First-principles data

α-cristobalite silicon dioxide (P41212), uniaxial strain ∥ [001]: +3%, transverse dimensions constant; HSE06; calculated bandgap 7.36 eV; vs experiment: unstrained SiO2 (phase not stated): band gap = 8.95 eV
RbCaAt3 (P63/mmc); r2SCAN; electron effective mass 0.28 m_e
Ba2Ag5BiSe6 (C2/m); r2SCAN; average ε_∞ 8.804; direction-averaged n(0) 2.967
AlB2-type hafnium diboride (P6/mmm); r2SCAN; average DOS within approximately ±0.2 eV of the Fermi level 0.095 states/eV per atom
HfNb2C3 (P-3m1); r2SCAN; lowest ω_opt(Γ) (< 0 if imaginary) 98.14 cm-1
chalcopyrite zinc silicon nitride, (001) in-plane biaxial strain of +1.2%; r2SCAN; orientation-averaged phonon thermal conductivity at 300 K 45.49 W/mK; κ_L (⊥ c, 300 K) 44.31 W/mK; lattice thermal conductivity κ_L along c at 300 K 47.84 W/mK; mean κ_lat of the monoisotopic crystal at T = 300 K 47.48 W/mK
LaAlSeS (Pm), -0.8% biaxial strain in the (001) plane; r2SCAN; strain energy per atom 1.158 meV/atom; avg. in-plane stress (+ = tension) -0.991 GPa
FrKI2 (R-3m), (0001) in-plane biaxial strain of +3%; DD-r2SCANH; calculated smallest valence-to-conduction band gap at the same k-point 6.084 eV
1T-titanium(IV) sulfide, [11-20]–[1-100] shear strain: +1.12%; vdW-DF-cx; average DOS within approximately ±0.2 eV of the Fermi level 0.183 states/eV per atom; mean Fermi velocity ⟨v_F⟩ 3.010 10⁵ m/s; strain energy per atom 0.448 meV/atom; shear component of the stress tensor 0.680 GPa
BaPbF6 (R-3); SevenNet-l3i5 (machine-learned potential); enthalpy of formation -2.75 eV per atom
hcp cadmium metal; WC; average DOS within approximately ±0.4 eV of the Fermi level 0.239 states/eV per atom
Hg3S2Se (Imm2); r2SCAN; mass density 7.590 g/cm3; avg. NN distance r_NN 2.583 Å; a 4.249 Å; b lattice parameter 12.76 Å; c 6.011 Å; average Hg-site bond length (4 nearest neighbors) 2.604 Å
Sc3Se2P2 (C2/m); N12; average DOS within approximately ±0.2 eV of the Fermi level 0.388 states/eV per atom
Cu2InGaTe4 (I-42m); PBEsol+D3(BJ); mean atomic volume 27.1 Å³/atom
L10 MnPd, +1% [001] uniaxial strain; HSE06; average DOS within approximately ±0.4 eV of the Fermi level 0.240 states/eV per atom; highest Γ-point phonon frequency of the simulation cell 209.4 cm-1; largest local magnetic moment (spin contribution) 4.519 Bohr magnetons; strain energy per atom 0.540 meV/atom; tension-positive uniaxial stress 0.940 GPa; vs experiment: unstrained MnPd (CuAuI type, P4/mmm): ordered moment = 4.4 μB (for Mn, 298 K, neutron diffraction)
HgZn2CdSSe3 (Cm), -1.5% biaxial strain in the (001) plane; Stillinger-Weber (force field); lowest ω_opt(Γ) (< 0 if imaginary) 59.58 cm-1